compound, system, method, remark, result
the reaction CH2NH2* → CH2* + NH2* on Al/Cu-terminated η2-CuAl(001) (axes b < c < a), -, harmonic transition-state theory on rev-vdW-DF2, this method missed its lab check on barriers, "lg(k_fwd/s⁻¹) at 200 °C -1.1; lg(k_fwd/s⁻¹) at 300 °C 1.8; lg(k_fwd/s⁻¹) at 400 °C 3.8; log10 of the reverse rate constant in s⁻¹ at 300 °C, per site at unit coverages -2.9"
cyclo[CCCH2CH2CCCH2CH]_ad + O_ad → cyclo[CCCH2CH2CCCHCH]_ad + OH_ad on the (100) surface of Ir, -, harmonic transition-state theory on rev-vdW-DF2, this method missed its lab check on barriers, "log10 of the forward rate coefficient in s⁻¹ per surface site at 200 °C, for unit coverages of the reactants 4.4; log10 of the forward rate coefficient in s⁻¹ per surface site at 300 °C, for unit coverages of the reactants 6.0; log10 of the forward rate coefficient in s⁻¹ per surface site at 400 °C, for unit coverages of the reactants 7.1; log10 of the reverse rate constant in s⁻¹ at 300 °C, per site at unit coverages 4.3"
reaction Rh(CH2CHCH2)(CO)2* → Rh(CH2CHCH2)(CO)* + CO* on Si-terminated MnP-type RhSi(011) (axes b < a < c) precovered with 7.6 CH3 per nm², 1.58 nm² cell, harmonic transition-state theory on rev-vdW-DF2, "this method missed its lab check on clean surfaces' barriers; the layer rearranges into a higher form than its reference, and a lower one may exist; the barrier may be far too high, as the path may not begin at the reactant's lowest pose; the search may have missed a lower arrangement of the layer; may be too fast, as any rise to the separated fragments isn't counted", lg(k_fwd/s⁻¹) at 200 °C 4.8; lg(k_fwd/s⁻¹) at 300 °C 6.3; lg(k_fwd/s⁻¹) at 400 °C 7.3
reaction Si2Cl6* → 2 SiCl3* on Si-terminated tetragonal MoSi2(112) precovered with 3.2 PF3 per nm², 1.24 nm² cell, harmonic transition-state theory on RPBE//rev-vdW-DF2, "an adsorbed state may be short-lived; a lower path may have been missed; only an estimate, as no saddle converged; may be too fast, as any rise to the separated fragments isn't counted; the reactant is unbound in this method, so this means little", lg(k_fwd/s⁻¹) at 200 °C -3.1; lg(k_fwd/s⁻¹) at 300 °C -0.5; lg(k_fwd/s⁻¹) at 400 °C 1.3
reaction MoH2(EtCp)2* → MoH(EtCp)2* + H* on Mo(110) precovered with 9.1 CO per nm², 1.75 nm² cell, harmonic transition-state theory on RPBE//rev-vdW-DF2, "an adsorbate's ring lies on the surface, and has nearly left its metal; an adsorbed state may be short-lived; may be too fast, as any rise to the separated fragments isn't counted; the reactant is unbound in this method, so this means little", lg(k_fwd/s⁻¹) at 200 °C 10.1; lg(k_fwd/s⁻¹) at 300 °C 10.7; lg(k_fwd/s⁻¹) at 400 °C 11.1
AlH(CH3)2* → Al(CH3)2* + H* on Al/Ru-terminated RuAl(110), -, harmonic transition-state theory on r2SCAN+rVV10//rev-vdW-DF2, the same calculation in rev-vdW-DF2 missed its lab check on barriers; it probably has a faster way to split; the slab's lower magnetic state isn't used, "lg(k_fwd/s⁻¹) at 200 °C 10.6; lg(k_fwd/s⁻¹) at 300 °C 11.3; lg(k_fwd/s⁻¹) at 400 °C 11.8; log10 of the reverse rate constant in s⁻¹ at 300 °C, per site at unit coverages 9.9; log10 of the reactive sticking coefficient at 300 °C 0.0"
reaction SiH3CH3* → CH3* + SiH3* on Ru/Si-terminated CsCl-type RuSi(110) precovered with 2.1 tmm per nm², "0.97 nm² cell, tmm: trimethylenemethane", harmonic transition-state theory on RPBE//rev-vdW-DF2, it may split as it lands; the surface itself rearranges, lg(k_fwd/s⁻¹) at 200 °C -11.5; lg(k_fwd/s⁻¹) at 300 °C -7.3; lg(k_fwd/s⁻¹) at 400 °C -4.4
reaction AlCl3* → AlCl2* + Cl* on Al-terminated θ-CuAl2(001) precovered with 1.1 iPr-amd per nm², "1.83 nm² cell, iPr-amd: N,N'-diisopropylacetamidinate", harmonic transition-state theory on r2SCAN+rVV10//rev-vdW-DF2, "the same calculation in rev-vdW-DF2 missed its lab check on clean surfaces' barriers; may be too fast, as any rise to the separated fragments isn't counted", "lg(k_fwd/s⁻¹) at 200 °C 8.2; lg(k_fwd/s⁻¹) at 300 °C 9.0; lg(k_fwd/s⁻¹) at 400 °C 9.5; common logarithm of the reaction probability per surface collision from the gas phase at 300 °C, layer blocking not included 0.0"
elementary step Si2H6* → SiH3SiH2* + H* on Cl-covered Ru(0001) with 5.9 preadsorbed Cl atoms per nm², 1.02 nm² cell, harmonic transition-state theory on r2SCAN+rVV10//rev-vdW-DF2, the same calculation in rev-vdW-DF2 missed its lab check on clean surfaces' barriers; an adsorbate has partly split; it may split as it lands, lg(k_fwd/s⁻¹) at 200 °C 12.8; lg(k_fwd/s⁻¹) at 300 °C 12.9; lg(k_fwd/s⁻¹) at 400 °C 13.0
cleavage of SiHCl3* into SiHCl2* and Cl* on the (100) face of Co/Si-terminated CoSi predosed with 3.2 Me-amd per square nanometre, "1.56 nm² cell, Me-amd: N,N'-dimethylacetamidinate", harmonic transition-state theory on rev-vdW-DF2, "this method missed its lab check on clean surfaces' barriers; the layer has a lower arrangement that the search missed; the barrier may be too low, as DFT didn't follow the whole path", "lg(k_fwd/s⁻¹) at 200 °C 7.6; lg(k_fwd/s⁻¹) at 300 °C 8.6; lg(k_fwd/s⁻¹) at 400 °C 9.3; common logarithm of the reaction probability per surface collision from the gas phase at 300 °C, layer blocking not included -2.9"
CH2CHCH(CH2)O(ads) → CH2CHCHCH2(ads) + O(ads) on the Rh(100) surface, -, harmonic transition-state theory on optB88-vdW//rev-vdW-DF2, the same calculation in rev-vdW-DF2 missed its lab check on barriers, "lg(k_fwd/s⁻¹) at 200 °C 7.3; lg(k_fwd/s⁻¹) at 300 °C 8.4; lg(k_fwd/s⁻¹) at 400 °C 9.2; log10 of the reverse rate constant in s⁻¹ at 300 °C, per site at unit coverages -0.2"
the reaction Mo(NH3)Br* → MoBr* + NH3* on Mo/N-terminated β-Mo2N(001), -, harmonic transition-state theory on r2SCAN+rVV10//rev-vdW-DF2, the same calculation in rev-vdW-DF2 missed its lab check on barriers, lg(k_fwd/s⁻¹) at 200 °C 5.8; lg(k_fwd/s⁻¹) at 300 °C 6.9; lg(k_fwd/s⁻¹) at 400 °C 7.7
the reaction AlH(CH3)2* → Al(CH3)2* + H* on Al-terminated Al3Ti(110) precovered with 8.6 Br per nm², 1.4 nm² cell, harmonic transition-state theory on rev-vdW-DF2, "this method missed its lab check on clean surfaces' barriers; the surface itself rearranges; the layer rearranges into a lower form than its reference; an adsorbed state may be short-lived; the layer has a lower arrangement that the search missed; counts from the reactant's rearranged layer; may include a further rebuilding of the surface; a lower path, on which other bonds change too, may exist", lg(k_fwd/s⁻¹) at 200 °C 8.7; lg(k_fwd/s⁻¹) at 300 °C 9.4; lg(k_fwd/s⁻¹) at 400 °C 9.9
Pt(acac)2(ads) + O(ads) → Pt(acac)(ads) + CH3C(O)2CHC(CH3)O(ads) on Pt(111), acac: acetylacetonate, harmonic transition-state theory on optB88-vdW//rev-vdW-DF2, "the same calculation in rev-vdW-DF2 missed its lab check on barriers; the saddle is only one stage's, and another may be higher; DFT didn't follow the whole path", "log10 of the forward rate coefficient in s⁻¹ per surface site at 200 °C, for unit coverages of the reactants -5.8; log10 of the forward rate coefficient in s⁻¹ per surface site at 300 °C, for unit coverages of the reactants -2.8; log10 of the forward rate coefficient in s⁻¹ per surface site at 400 °C, for unit coverages of the reactants -0.6; log10 of the reverse rate constant in s⁻¹ at 300 °C, per site at unit coverages 2.8"
Al(C2H5)3Br* dissociation to Al(C2H5)3* + Br* on the (110) face of Al-terminated D0₂₃ (ZrAl3-type) ZrAl3, -, harmonic transition-state theory on rev-vdW-DF2, this method missed its lab check on barriers, "lg(k_fwd/s⁻¹) at 200 °C 8.6; lg(k_fwd/s⁻¹) at 300 °C 9.5; lg(k_fwd/s⁻¹) at 400 °C 10.0; log10 of the reverse rate constant in s⁻¹ at 300 °C, per site at unit coverages 5.3"
Al(N(CH3)2)* → Al* + N(CH3)2* on Al-terminated Ni2Al3(10-11), -, harmonic transition-state theory on optB88-vdW//rev-vdW-DF2, the same calculation in rev-vdW-DF2 missed its lab check on barriers, "lg(k_fwd/s⁻¹) at 200 °C 6.3; lg(k_fwd/s⁻¹) at 300 °C 7.5; lg(k_fwd/s⁻¹) at 400 °C 8.4; log10 of the reverse rate constant in s⁻¹ at 300 °C, per site at unit coverages 3.1"
CHC(C)N* → CHCC* + N* on Co/Si-terminated CoSi2(110), -, harmonic transition-state theory on rev-vdW-DF2, this method missed its lab check on barriers, "lg(k_fwd/s⁻¹) at 200 °C -0.4; lg(k_fwd/s⁻¹) at 300 °C 2.1; lg(k_fwd/s⁻¹) at 400 °C 3.8; log10 of the reverse rate constant in s⁻¹ at 300 °C, per site at unit coverages 8.2"
reaction Ti(N(CH3)2)2(Cp)* → Ti(N(CH3)2)2* + (Cp)* on Si/Ti-terminated C54-TiSi2(131) (axes a < b < c), -, harmonic transition-state theory on optB88-vdW//rev-vdW-DF2, the same calculation in rev-vdW-DF2 missed its lab check on barriers, "lg(k_fwd/s⁻¹) at 200 °C -6.5; lg(k_fwd/s⁻¹) at 300 °C -3.0; lg(k_fwd/s⁻¹) at 400 °C -0.5; log10 of the reverse rate constant in s⁻¹ at 300 °C, per site at unit coverages -11.0"
the reaction Ta(CH3)3Cl2* → Ta(CH3)2Cl2* + CH3* on Si-terminated TaSi2(10-12) precovered with 7.9 Cl per nm², 1.53 nm² cell, harmonic transition-state theory on rev-vdW-DF2, "this method missed its lab check on clean surfaces' barriers; the surface itself rearranges; the layer rearranges into a lower form than its reference; counts from the reactant's rearranged layer; the top may be too high, as its layer is in a higher form than the reactant's; may include a further rebuilding of the surface; DFT didn't follow the whole path; may be too fast, as any rise to the separated fragments isn't counted", lg(k_fwd/s⁻¹) at 200 °C 1.4; lg(k_fwd/s⁻¹) at 300 °C 3.1; lg(k_fwd/s⁻¹) at 400 °C 4.3
reaction SiH2Cl2* → SiH2Cl* + Cl* on Ni-terminated δ-Ni2Si(100) (axes b < a < c) precovered with 5.7 Cl per nm², 1.05 nm² cell, harmonic transition-state theory on r2SCAN+rVV10//rev-vdW-DF2, "the same calculation in rev-vdW-DF2 missed its lab check on clean surfaces' barriers; the layer rearranges into a higher form than its reference, and a lower one may exist; the barrier may be too high, as the path starts above the reactants' lowest state", lg(k_fwd/s⁻¹) at 200 °C 3.8; lg(k_fwd/s⁻¹) at 300 °C 5.4; lg(k_fwd/s⁻¹) at 400 °C 6.5
elementary step Ta(CH3)2(NH)Cl(ad) → Ta(CH3)2Cl(ad) + NH(ad) on ε-TaN(10-11) terminated by N atoms, -, harmonic transition-state theory on RPBE//rev-vdW-DF2, -, "lg(k_fwd/s⁻¹) at 200 °C 1.8; lg(k_fwd/s⁻¹) at 300 °C 3.7; lg(k_fwd/s⁻¹) at 400 °C 5.0; log10 of the reverse rate constant in s⁻¹ at 300 °C, per site at unit coverages 6.6"
I loss from SiH2I2* to give SiH2I* and I* on the Si-terminated (10-12) facet of NbSi2 already carrying 9.1 Cl adatoms per nm², 1.53 nm² cell, harmonic transition-state theory on r2SCAN+rVV10//rev-vdW-DF2, "the same calculation in rev-vdW-DF2 missed its lab check on clean surfaces' barriers; the surface itself rearranges; the layer rearranges into a lower form than its reference; it may split as it lands; the layer has a lower arrangement that the search missed; counts from the reactant's rearranged layer; the top may be too high, as its layer is in a higher form than the reactant's; the search may have missed a lower arrangement of the layer; may include a further rebuilding of the surface", lg(k_fwd/s⁻¹) at 200 °C -21.7; lg(k_fwd/s⁻¹) at 300 °C -15.9; lg(k_fwd/s⁻¹) at 400 °C -11.7
"SiH3SiH2* → SiH3* + SiH2* on Cl-precovered, Si-terminated Mo3Si(110) (4.4 Cl/nm²)", 1.35 nm² cell, harmonic transition-state theory on rev-vdW-DF2, "this method missed its lab check on clean surfaces' barriers; the layer rearranges into a higher form than its reference, and a lower one may exist; an adsorbate has partly split; an adsorbed state may be short-lived", lg(k_fwd/s⁻¹) at 200 °C 9.4; lg(k_fwd/s⁻¹) at 300 °C 10.0; lg(k_fwd/s⁻¹) at 400 °C 10.5
decomposition of CHCCHCC* to CHCC* + CHC* on the (110) face of IrAl terminated by both aluminum and iridium and carrying 15.6 Al adatoms per square nanometer, 1.02 nm² cell, harmonic transition-state theory on rev-vdW-DF2, "this method missed its lab check on clean surfaces' barriers; the surface itself rearranges; the barrier may be too high, as the path starts above the reactants' lowest state", lg(k_fwd/s⁻¹) at 200 °C -3.8; lg(k_fwd/s⁻¹) at 300 °C -0.7; lg(k_fwd/s⁻¹) at 400 °C 1.4